{"compound": "TiNb4C4", "space_group": "I4/m", "system": "O substituting for C, 1 in 16", "method": "r²SCAN+D3(BJ)-ATM", "D(E) averaged from about 0.4 eV below to about 0.4 eV above E_F [states/eV per atom]": 0.413}
{"compound": "Al5GaP2As4", "space_group": "C2", "method": "r2SCAN", "D(E) averaged from about 0.4 eV below to about 0.4 eV above E_F [states/eV per atom]": 0.349, "G_VRH [GPa]": 42.20, "polycrystalline Young's modulus (Hill) [GPa]": 110.0, "excess enthalpy over a mechanical mixture of Immm Al3PAs2 and Immm Ga3PAs2 [meV atom⁻¹]": 6.499, "polycrystalline Poisson's ratio ν (Hill average)": 0.303, "polycrystalline longitudinal sound velocity [km/s]": 5.798}
{"compound": "MgVI4", "space_group": "P2/m", "system": "sheet, 1 layer", "method": "MS1", "remark": "doubtful: it includes the strain energy of another functional's geometry", "formation energy [eV atom⁻¹]": -1.06}
{"compound": "Pd9GaSn2", "space_group": "P4/mmm", "system": "Zn substituting for Pd (Zn_Pd) (site 4 of 4), 5.56% Zn doping", "method": "optPBE-vdW", "D(E) averaged from about 0.4 eV below to about 0.4 eV above E_F [states/eV per atom]": 0.338}
{"compound": "MgCu3Zn9", "space_group": "P-1", "system": "neutral vacant Zn site (Vac_Zn) (12-fold site), supercell of 26 atoms", "method": "r2SCAN", "D(E) averaged from about 0.4 eV below to about 0.4 eV above E_F [states/eV per atom]": 0.226}
{"compound": "GdCo4B", "space_group": "P6/mmm", "system": "neutral vacant Gd site (Vac_Gd) (20-fold site), 36-atom cell, chemical potentials of the pure elements", "method": "PBEsol", "formation energy E_f [eV]": 4.09}
{"compound": "YSc5AlN7", "space_group": "Cm", "system": "neutral vacant Sc site (Vac_Sc) (site 3 of 5), supercell of 42 atoms", "method": "PBEsol", "remark": "doubtful: the moment doesn't fit the electron count, so bands are partly filled on this k-mesh", "total magnetization of the cell [μB]": 0.848, "maximum local spin moment [μB]": 0.229}
{"compound": "CrPt2Al", "space_group": "P4/mmm", "method": "PBEsol", "formation energy [eV atom⁻¹]": -0.56}